First-principles data

Within r²SCAN, Pt2Ni3 in I4/mmm, No. 139 is found to have an imaginary part of the dielectric constant due to interband transitions at 0.5 eV of 87, an imaginary part of the dielectric constant due to interband transitions at 0.75 eV of 51, an imaginary part of the dielectric constant due to interband transitions at 1 eV of 44, an imaginary part of the dielectric constant due to interband transitions at 1.25 eV of 37, an imaginary part of the dielectric constant due to interband transitions at 1.5 eV of 30 and an imaginary part of the dielectric constant due to interband transitions at 2 eV of 19. Within r²SCAN, Sc2HfAg in P4/mmm is found to have an imaginary part of the dielectric constant due to interband transitions at 3 eV of 11 and an imaginary part of the dielectric constant due to interband transitions at 5 eV of 5.1. Within r²SCAN, AlCoSi in F-43m, No. 216 is found to have an imaginary part of the dielectric constant due to interband transitions at 3 eV of 4.5 and an imaginary part of the dielectric constant due to interband transitions at 5 eV of 6.1. Within r²SCAN, In5Ir2Sc4 in P2/m, No. 10 is found to have an imaginary part of the dielectric constant due to interband transitions at 3 eV of 13 and an imaginary part of the dielectric constant due to interband transitions at 5 eV of 8.5.